Calculated properties

gas-phase reaction GeMe3Br → GeMe2Br + Me / a collision-limit estimate on PBE0-D3(BJ) (remark: not checked against measurements) / log10(k∞,max/s⁻¹) at 200 °C: -16.7 / log10(k∞,max/s⁻¹) at 300 °C: -10.5 / log10(k∞,max/s⁻¹) at 400 °C: -6.1
amorphous InGaZnO$_4$ surface with an OH density of 6.9 nm⁻², reaction O-SnMe(NMe2)2* + H2O → O-SnMe(NMe2)(OH)* + HNMe2 (co-reactant's ligand exchange; following O-H* + SnMe(NMe2)3 → O-SnMe(NMe2)2* + HNMe2; the grafted Sn is bonded to two O of the surface), 1.16 nm² simulation cell / transition-state theory on rev-vdW-DF2//r2SCAN+rVV10 (remark: r2SCAN+rVV10 missed its lab check on barriers; a higher saddle may lie on the way; one patch of a glass that a learned potential made) / log₁₀ of the first-order rate constant for reaction from the adsorbed state, in s⁻¹, at 400 °C: 8.4
GaN (space group P6$_3$mc), sessile 1/6⟨20-23⟩ partial bounding an I1 basal stacking fault, Burgers vector 1/6⟨2-203⟩, line along ⟨11-20⟩, fault plane (0001), core structure: 5/7 ring, with every atom fourfold, dipole array with cores 16 Å apart / r2SCAN (remark: the same calculation in HSE06 missed its lab check) / E$_{HOMO}$ − E$_{VBM}$(bulk) over both dislocation cores, with bulk E$_g$ = 2.37 eV: 1.65 eV / energy of the lowest empty state with respect to the top of the bulk valence band, taken over both cores, at a bulk energy gap of 2.37 eV: 2.06 eV
Co impurity at the Σ9 (114)[1$\bar{1}$0] symmetric tilt grain boundary in body-centered cubic W, solute concentration at the boundary of 1 atom/0.85 nm² / RPBE (remark: only its sign in r2SCAN was checked against measurements) / Rice-Wang strengthening energy per solute atom (positive = strengthening, negative = embrittling), solute left at its as-cleaved site: -0.20 eV
amorphous HfO$_2$ surface with an OH density of 6.7 nm⁻², reaction C3H9OSi* + H2 → C3H10OSi + H* at a full inhibitor layer of (dimethylamino)trimethylsilane (bound by SiMe3(NMe2) + H* → SiC3H9* + C2H7N; 2.5 per nm²), 1.19 nm² periodic slab model / r2SCAN+rVV10 (remark: this method missed its lab check on layers' densities and losses; one patch of a glass that a learned potential made) / E$_a$ from the adsorbed state: 1.65 eV / ΔE$_{TS}$ (vs. separated reactants): 1.52 eV / reaction energy from the separated reactants to the adsorbed products: 1.51 eV / overall reaction energy, separated reactants to separated products: 2.01 eV / energy cost of desorbing the volatile by-product: 0.50 eV
Xe–Pt pair (neutral atoms, isolated), lowest electronic state found, unrestricted calculation / scalar-relativistic ωB97M-V (remark: unlike r2SCAN's) / net number of unpaired electrons at 0.7 Å: 2
α-quartz SiO$_2$ (space group P3$_2$21), vacancy on the O sublattice (VO), energetically preferred configuration in each charge state / r2SCAN (remark: not checked against measurements) / E(0/2+) - E$_{VBM}$: 1.63 eV / pressure coefficient of ε(+2/0) − E$_V$: -16 meV/GPa / pressure coefficient of E$_C$ − ε(+2/0): 109 meV/GPa
gas-phase ion-pair formation e⁻ + GaCl2(NMe2) → GaCl(NMe2)⁺ + Cl⁻ + e⁻ / B2GP-PLYP-D3(BJ)//ωB97X-D3(BJ) (remark: not checked against measurements) / thermodynamic energy threshold E$_{thr}$ at 0 K: 8.00 eV
gas-phase reaction Al(NH2)2(NMe2) → Al(NH2)(NMe2) + NH2 / r2SCAN-D4//PBE0-D3(BJ) (remark: not checked against measurements) / bond dissociation enthalpy at 298 K: 420.9 kJ/mol
Hf-doped wurtzite AlN with Hf on 18.8% of cation sites and charge-compensating vacancies on 6.25% of cation sites, cell and ions relaxed to zero stress, one Al$_{36}$Hf$_9$N$_{48}$ SQS cell, single ferroelectric domain / LDA (remark: the same calculation in r2SCAN+rVV10 missed its lab check) / piezoelectric coefficient d$_{33}$: 21.3 pm/V / piezoelectric coefficient d$_{31}$: -6.8 pm/V / piezoelectric coefficient d$_{15}$: -3.6 pm/V / substrate-clamped piezoelectric response d33,f along c: 13.94 pm/V
gas-phase reaction Si(OMe)3(OtBu) → Si(OMe)3 + OtBu / a collision-limit estimate on r2SCAN-D4//PBE0-D3(BJ) (remark: not checked against measurements) / log10(k∞,max/s⁻¹) at 200 °C: -33.9 / log10(k∞,max/s⁻¹) at 300 °C: -24.4 / log10(k∞,max/s⁻¹) at 400 °C: -17.7
H–Ag pair (neutral atoms, isolated), zero of energy at infinitely separated atoms, lowest electronic state obtained / scalar-relativistic CCSD(T) (remark: not checked against measurements) / E$_{int}$ at R = 0.25 Å: 615.8 eV / E$_{int}$ at R = 0.3 Å: 420.2 eV / E$_{int}$ at R = 0.35 Å: 292.5 eV / E$_{int}$ at R = 0.4 Å: 205.9 eV / E$_{int}$ at R = 0.45 Å: 146.5 eV / E$_{int}$ at R = 0.5 Å: 105.4 eV